{"formula": "interstitial Si near the interface of Si4O5N2 on Si(001)", "case": "4.4 Å into the amorphous Si4O5N2 from interface 1, bonded to 1 N + 1 O at charge +2, bonded to 1 H + 1 N + 1 O + 1 Si at charge 0", "xc": "HISS", "remark": "one site in one model; shallow levels aren't counted; the defect moves or rebonds away from this site", "stable charge q for EV ≤ EF ≤ EC of Si [e]": 0.00}
{"formula": "bond-breaking step N2O* → NO* + nitrogen adatom on ruthenium (0001) with a preadsorbed CO density of 9.8 nm⁻²", "case": "slab area 1.02 × 10⁻¹⁴ cm² per cell", "xc": "harmonic transition-state theory on optB88-vdW//rev-vdW-DF2", "remark": "the same calculation in rev-vdW-DF2 missed its lab check on clean surfaces' barriers; the barrier may be too high, as the path starts above the reactants' lowest state", "log10(kf/s⁻¹) at 200 °C": 9.1, "log10(kf/s⁻¹) at 300 °C": 9.6, "log10(kf/s⁻¹) at 400 °C": 9.9, "base-10 logarithm of the per-site reverse rate constant in s⁻¹ at 300 °C and unit coverages": -4.3, "log10 of the reactive uptake coefficient at 300 °C, excluding site blocking by the layer": 0.0}
{"formula": "the aqueous cleavage of the Ge-O bond of Ge(GeH3)3-OGeH3 (a cluster model of germanium's native oxide) by acid hydrolysis with H3O⁺", "case": "3 further explicit waters, etchant at 1 mol/L, associative path", "xc": "LC-ωPBE-D3(BJ)/SMD//B3LYP-D4", "remark": "this method missed its lab check; no saddle was found, so a constrained structure stands in for it", "G(TS1) − G(separated reactants) for Ge–O formation at 25 °C [kJ/mol]": 33.1}
{"formula": "zinc-blende GaAs", "sg": "F-43m", "case": "B on Ga's site next to a vacancy of Ga, charge 0, spin 3/2, about Cs symmetry, nucleus: As with 3 Ga at 2.45 to 2.46 Å, 4.33 Å from the atom with the most spin", "xc": "hybrid DFT (HSE06)", "remark": "the ground state is unsure; the isotropic part lacks core polarization; in a test radical the isotropic part was over 25% off the all-electron value", "smallest-magnitude principal value of the ⁷⁵As hyperfine tensor [MHz]": 51.0, "arsenic-75 hyperfine tensor eigenvalue with the middle absolute value [MHz]": 52.6, "principal HFCC A(⁷⁵As), greatest in magnitude [MHz]": 234}